Calculated properties

Y5Ni2Ge (I4/mcm) by r²SCAN -> interband ε2 (0.5 eV) 66, interband ε2 (0.75 eV) 44, interband ε2 (1 eV) 36, interband ε2 (1.25 eV) 28, interband ε2 (1.5 eV) 21, interband ε2 (2 eV) 17
orthorhombic Y-Au-Zn compound Y2Au3Zn2 (No. 63) by r²SCAN -> interband ε2 (3 eV) 8.3, interband ε2 (5 eV) 6.2
orthorhombic Ti-Fe-Pd compound TiFePd4 (No. 65) by r²SCAN -> interband ε2 (3 eV) 18, interband ε2 (5 eV) 6.2
tetragonal Nb-V-Sn compound NbV2Sn (No. 123) by r²SCAN -> interband ε2 (0.5 eV) 23, interband ε2 (0.75 eV) 31, interband ε2 (1 eV) 31, interband ε2 (1.25 eV) 28, interband ε2 (1.5 eV) 32, interband ε2 (2 eV) 30
tetragonal barium palladium gallium silicide (Ba2Pd4Ga3Si) (No. 115) by r²SCAN -> interband ε2 (0.5 eV) 83, interband ε2 (0.75 eV) 53, interband ε2 (1 eV) 43, interband ε2 (1.25 eV) 30, interband ε2 (1.5 eV) 21, interband ε2 (2 eV) 11
orthorhombic Sc-Cd compound ScCd7 (No. 63) by r²SCAN -> interband ε2 (0.5 eV) 97, interband ε2 (0.75 eV) 60, interband ε2 (1 eV) 42, interband ε2 (1.25 eV) 39, interband ε2 (1.5 eV) 38, interband ε2 (2 eV) 26
Y2IrPd (P4/mmm) by r²SCAN -> interband ε2 (0.5 eV) 38, interband ε2 (0.75 eV) 22, interband ε2 (1 eV) 25, interband ε2 (1.25 eV) 21, interband ε2 (1.5 eV) 15, interband ε2 (2 eV) 9.0
CaPtAl5 (P4/mmm) by r²SCAN -> interband ε2 (0.5 eV) 26, interband ε2 (0.75 eV) 27, interband ε2 (1 eV) 23, interband ε2 (1.25 eV) 21, interband ε2 (1.5 eV) 28, interband ε2 (2 eV) 27
rhombohedral lanthanum yttrium sulfide (La5Y3S8) (No. 166) by r²SCAN -> interband ε2 (3 eV) 1.7, interband ε2 (5 eV) 3.9
rhombohedral yttrium scandium sulfide (YScS2) (No. 166) by r²SCAN -> interband ε2 (3 eV) 1.1, interband ε2 (5 eV) 4.0
orthorhombic Er-Au compound Er2Au (No. 62) by r²SCAN -> interband ε2 (0.5 eV) 44, interband ε2 (0.75 eV) 28, interband ε2 (1 eV) 23, interband ε2 (1.25 eV) 25, interband ε2 (1.5 eV) 21, interband ε2 (2 eV) 19
monoclinic Cu-Ag-Au compound Cu7AgAu4 (No. 12) by r²SCAN -> interband ε2 (0.5 eV) 114, interband ε2 (0.75 eV) 56, interband ε2 (1 eV) 30, interband ε2 (1.25 eV) 20, interband ε2 (1.5 eV) 11, interband ε2 (2 eV) 9.8
tetragonal La-Rh-Ga-Sn compound LaRh2GaSn (No. 129) by r²SCAN -> interband ε2 (0.5 eV) 65, interband ε2 (0.75 eV) 46, interband ε2 (1 eV) 30, interband ε2 (1.25 eV) 23, interband ε2 (1.5 eV) 15, interband ε2 (2 eV) 19
Ca4TlPb3 (P4/mmm) by r²SCAN -> interband ε2 (0.5 eV) 70, interband ε2 (0.75 eV) 68, interband ε2 (1 eV) 22, interband ε2 (1.25 eV) 12, interband ε2 (1.5 eV) 8.9, interband ε2 (2 eV) 4.2
Ti4CSb2P (P-3m1) by r²SCAN -> interband ε2 (3 eV) 16, interband ε2 (5 eV) 11
Y2Ag2Si3 (Cmcm) by r²SCAN -> interband ε2 (0.5 eV) 27, interband ε2 (0.75 eV) 29, interband ε2 (1 eV) 23, interband ε2 (1.25 eV) 19, interband ε2 (1.5 eV) 21, interband ε2 (2 eV) 22
cubic europium(II) selenide (No. 221) by r2SCAN+rVV10 -> interband ε2 (3 eV) 5.5, interband ε2 (5 eV) 9.8
orthorhombic Sr-Tl compound Sr3Tl5 (No. 63) by r²SCAN -> interband ε2 (0.5 eV) 92, interband ε2 (0.75 eV) 71, interband ε2 (1 eV) 52, interband ε2 (1.25 eV) 36, interband ε2 (1.5 eV) 25, interband ε2 (2 eV) 13
HfPd5Au6 (Immm) by r²SCAN -> interband ε2 (3 eV) 13, interband ε2 (5 eV) 6.2
delta-AuSn by r²SCAN -> interband ε2 (0.5 eV) 19, interband ε2 (0.75 eV) 33, interband ε2 (1 eV) 43, interband ε2 (1.25 eV) 54, interband ε2 (1.5 eV) 49, interband ε2 (2 eV) 21
monoclinic Y-Ni-Pt compound Y4Ni3Pt (No. 6) by r²SCAN -> interband ε2 (3 eV) 11, interband ε2 (5 eV) 6.3
orthorhombic Ir-Ag-Zn compound IrAgZn6 (No. 25) by r²SCAN -> interband ε2 (3 eV) 16, interband ε2 (5 eV) 6.7
Mg3Pd2AgIn3 (P-62m) by r²SCAN -> interband ε2 (3 eV) 12, interband ε2 (5 eV) 3.6
rhombohedral Ca-Sc-Mg-Au compound CaSc2MgAu4 (No. 166) by r²SCAN -> interband ε2 (3 eV) 8.4, interband ε2 (5 eV) 7.1
orthorhombic Nb-Ru-Pd compound NbRuPd2 (No. 51) by r²SCAN -> interband ε2 (0.5 eV) 79, interband ε2 (0.75 eV) 65, interband ε2 (1 eV) 56, interband ε2 (1.25 eV) 49, interband ε2 (1.5 eV) 40, interband ε2 (2 eV) 40
Ag5Au2In (Pbam) by r²SCAN -> interband ε2 (3 eV) 3.1, interband ε2 (5 eV) 3.8
tetragonal Nb-V-Mo compound NbV3Mo2 (No. 123) by r²SCAN -> interband ε2 (3 eV) 22, interband ε2 (5 eV) 15
rhombohedral PtSe3Te4Y8 (No. 166) by r2SCAN+rVV10 -> interband ε2 (3 eV) 4.4, interband ε2 (5 eV) 9.0
tetragonal Sc-Ti-Pt compound ScTiPt6 (No. 123) by r²SCAN -> interband ε2 (0.5 eV) 15, interband ε2 (0.75 eV) 23, interband ε2 (1 eV) 29, interband ε2 (1.25 eV) 34, interband ε2 (1.5 eV) 34, interband ε2 (2 eV) 33
tetragonal strontium silver gallium germanide (Sr2AgGa3Ge4) (No. 115) by r²SCAN -> interband ε2 (3 eV) 19, interband ε2 (5 eV) 6.1
tetragonal lanthanum ruthenium iridium silicide (La2RuIr3Si4) (No. 115) by r²SCAN -> interband ε2 (3 eV) 12, interband ε2 (5 eV) 9.0
monoclinic yttrium gallium silicide (Y2Ga3Si2) (No. 12) by r²SCAN -> interband ε2 (0.5 eV) 46, interband ε2 (0.75 eV) 40, interband ε2 (1 eV) 46, interband ε2 (1.25 eV) 43, interband ε2 (1.5 eV) 38, interband ε2 (2 eV) 30